DFT results

[r2SCAN-D4/SMD//B3LYP-D4] Si–N bond cleavage by HF together with H3O⁺ in the silicon nitride cluster model Si(OH)F2-NHSiH3 in aqueous solution, with 3 extra water molecules treated explicitly, 1 mol L⁻¹ preassembled etchant, via an associative pathway (remark: this method missed its lab check; ωB97M-V's Si-N barriers are far below those from measured etch rates): largest free energy barrier at 25 °C measured from the reactants or any preceding minimum = 46.1 kJ mol⁻¹, log10 k (Eyring, per bond, k in s⁻¹, 25 °C, 1 M preassociated etchant) = 4.7
[PBE0-D3(BJ)/SMD//B3LYP-D4] HF-induced splitting of MoO2(OH)-OMoO2OH (MoO3 model cluster) at its Mo–O bond with H3O⁺ as co-reactant under aqueous conditions, via initial addition of the incoming ligand to the metal, 1 M etchant as a preformed complex, 3 added explicit waters (remark: this method missed its lab check; rough, as its top isn't a saddle; B3LYP-D4 and ωB97M-V disagree, so the saddle may be misplaced; the metal has fewer neighbors than in many solids, so may react far more easily than its film; the metal may hold too few waters; ωB97M-V's barriers on metals are below measured ones; forms with a further bridge, which can be much lower, were left out): largest free energy barrier at 25 °C measured from the reactants or any preceding minimum = 34.3 kJ mol⁻¹, log10 k (Eyring, per bond, k in s⁻¹, 25 °C, 1 M preassociated etchant) = 6.8
[DLPNO-CCSD(T)/CBS//B3LYP-D4 plus ωB97M-V/SMD solvation] HF-induced Si–N bond rupture in SiH2(NH2)–NHSiH3 (a model compound for polysilazane or hydrogen-rich nitride) in aqueous media, microsolvated by 3 additional waters, etchant at 1 mol L⁻¹, second alternative to the lowest-energy path found, associative mechanism (remark: this method missed its lab check; ωB97M-V's Si-N barriers are far below those from measured etch rates): largest free energy barrier at 25 °C measured from the reactants or any preceding minimum = 85.7 kJ mol⁻¹
[ωB97M-V/SMD//B3LYP-D4] aqueous-phase reaction of OH⁻ with GeH(GeH3)(OH)-GeH3 (Ge cluster model) that breaks the Ge-Ge bond, associative pathway, 3 additional explicit waters, etchant concentration 1 mol/L (remark: this method missed its lab check; ωB97M-V's barriers for Ge and SiGe are far above those from measured etch rates): largest free energy barrier at 25 °C measured from the reactants or any preceding minimum = 78.8 kJ mol⁻¹, per-bond log10 TST rate (rate in s⁻¹) for 1 M etchant at T = 25 °C = -1.0, log_10 of the per-bond second-order Eyring rate constant (M⁻¹ s⁻¹) at 25 °C in the dilute limit = -1.0
[r2SCAN-D4/SMD//B3LYP-D4] the aqueous cleavage of the Si-O bond of SiH2(SiH3)-OH (a cluster model of silicon) by HF2⁻, 3 further explicit waters, etchant at 1 mol/L, associative path (remark: this method missed its lab check): largest free energy barrier at 25 °C measured from the reactants or any preceding minimum = 48.0 kJ mol⁻¹, per-bond log10 TST rate (rate in s⁻¹) for 1 M etchant at T = 25 °C = 4.4
[r2SCAN-D4/SMD//B3LYP-D4] Si–C bond-breaking reaction of Si(CH2SiH3)2(OH)-CH2SiH3 (a cluster modeling SiC or SiCO) with F⁻ in water, with 3 extra explicit water molecules and 1 M etchant, via a direct route with no adduct, other than the lowest route identified (remark: this method missed its lab check): largest free energy barrier at 25 °C measured from the reactants or any preceding minimum = 141.7 kJ mol⁻¹
[r2SCAN-D4/SMD//B3LYP-D4] aqueous cleavage of the Si-Si bond of SiH2-SiH2 in the ring SiH2(SiH2)3 (a cluster model of amorphous silicon) by F⁻, associative pathway, 3 additional explicit waters, etchant concentration 1 mol/L (remark: this method missed its lab check): largest free energy barrier at 25 °C measured from the reactants or any preceding minimum = 48.0 kJ mol⁻¹, per-bond log10 TST rate (rate in s⁻¹) for 1 M etchant at T = 25 °C = 4.4
[PBE0-D3(BJ)/SMD//B3LYP-D4] Si–N bond scission in aqueous Si(CH3)(OH)2-NHSiH3, a molecular model of SiCN, by H2O with the aid of H3PO4, associative pathway, 3 additional explicit waters, etchant concentration 1 mol/L (remark: this method missed its lab check; ωB97M-V's Si-N barriers are far below those from measured etch rates): largest free energy barrier at 25 °C measured from the reactants or any preceding minimum = 44.5 kJ mol⁻¹, per-bond log10 TST rate (rate in s⁻¹) for 1 M etchant at T = 25 °C = 5.0
[PBE0-D3(BJ)/SMD//B3LYP-D4] Si-N bond breaking in silicon nitride (modeled by the cluster Si(OH)3-N(SiH3)2) by an aqueous HF/HOAc etchant, with 3 extra water molecules treated explicitly, 1 mol L⁻¹ preassembled etchant, via an associative pathway (remark: this method missed its lab check; ωB97M-V's Si-N barriers are far below those from measured etch rates): largest free energy barrier at 25 °C measured from the reactants or any preceding minimum = 64.8 kJ mol⁻¹, log10 k (Eyring, per bond, k in s⁻¹, 25 °C, 1 M preassociated etchant) = 1.4
[LC-ωPBE-D3(BJ)/SMD//B3LYP-D4] aqueous cleavage of the Si-N bond of Si(OH)2-NH in the ring Si(OH)2NH(SiH2NH)3 (a cluster model of silicon nitride) by HF with H3O⁺, with 3 extra water molecules treated explicitly, 1 mol L⁻¹ preassembled etchant, via an associative pathway (remark: this method missed its lab check; ωB97M-V's Si-N barriers are far below those from measured etch rates): largest free energy barrier at 25 °C measured from the reactants or any preceding minimum = 27.7 kJ mol⁻¹, log10 k (Eyring, per bond, k in s⁻¹, 25 °C, 1 M preassociated etchant) = 7.9
[ωB97M-V/C-PCM//B3LYP-D4] Ge–O bond scission by H3PO4 in water for GeH2(GeH3)–OH (a cluster model of Ge), associative pathway, 3 additional explicit waters, etchant concentration 1 mol/L (remark: this method missed its lab check): largest free energy barrier at 25 °C measured from the reactants or any preceding minimum = 54.1 kJ mol⁻¹, per-bond log10 TST rate (rate in s⁻¹) for 1 M etchant at T = 25 °C = 3.3
[ωB97M-V/C-PCM//B3LYP-D4] the aqueous cleavage of the P-O bond of PO(OH)2-OSi(OH)3 (a cluster model of phosphosilicate glass) by water, 3 further explicit waters, in pure water, associative path (remark: this method missed its lab check): largest free energy barrier at 25 °C measured from the reactants or any preceding minimum = 147.8 kJ mol⁻¹, log₁₀(k_TST/s⁻¹) per bond (pure H₂O, 25 °C) = -13.1
[LC-ωPBE-D3(BJ)/SMD//B3LYP-D4] the aqueous cleavage of the Si-Si bond of SiH2(OH)-SiH2OH (a cluster model of silicon) by HF2⁻, 3 further explicit waters, etchant at 1 mol/L, an alternative to the lowest path found, associative path (remark: this method missed its lab check): largest free energy barrier at 25 °C measured from the reactants or any preceding minimum = 95.9 kJ mol⁻¹
[LC-ωPBE-D3(BJ)/SMD//B3LYP-D4] reaction of HF with Ge(OH)3–SiH3 (model compound for SiGe) that cleaves the Ge–Si linkage in aqueous solution, 1 M etchant, 3 more waters treated explicitly, associative channel, distinct from the lowest-lying path found (remark: this method missed its lab check; ωB97M-V's barriers for Ge and SiGe are far above those from measured etch rates): largest free energy barrier at 25 °C measured from the reactants or any preceding minimum = 184.4 kJ mol⁻¹
[LC-ωPBE-D3(BJ)/SMD//B3LYP-D4] reaction of HF with Si(OH)2F–OSiH3 (model compound for SiO2) that cleaves the Si–O linkage in aqueous solution, associative pathway, 3 additional explicit waters, etchant concentration 1 mol/L (remark: this method missed its lab check): largest free energy barrier at 25 °C measured from the reactants or any preceding minimum = 47.3 kJ mol⁻¹, per-bond log10 TST rate (rate in s⁻¹) for 1 M etchant at T = 25 °C = 4.5
[LC-ωPBE-D3(BJ)/SMD//B3LYP-D4] tin silicate model compound Si(OH)3-OSn(OH)3 undergoing neutral Si–O hydrolysis in aqueous medium, associative pathway in pure water, 3 extra explicit H2O (remark: this method missed its lab check; the metal has fewer neighbors than in many solids, so may react far more easily than its film; the metal may hold too few waters; forms with a further bridge, which can be much lower, were left out): largest free energy barrier at 25 °C measured from the reactants or any preceding minimum = 62.7 kJ mol⁻¹, log₁₀(k_TST/s⁻¹) per bond (pure H₂O, 25 °C) = 1.8